DFT results

[DFT (r2SCAN)] VPt7Ge2 (I4/mmm, no. 139), W substituting for vanadium, 1-in-5 replacement: substitution energy = 1.03 eV
[vdW-DF] chalcopyrite AgInTe2, Se substituting for Te, 1-in-16 replacement (remark: doubtful: it includes the strain energy of another functional's geometry): substitution energy = -0.27 eV
[PET-MAD-S 1.6 (machine-learned potential)] MgHgZn2Se4 (Cm, no. 8), Ag substituting for Hg, 1-in-4 replacement: substitution energy = 0.62 eV
[MACE-MPA-0 (machine-learned potential)] Co3PdNi4 (Pmm2, no. 25), Ga substituting for Co (next to 6 Co, 2 Ni and 4 Pd), 1-in-12 replacement: substitution energy = -0.79 eV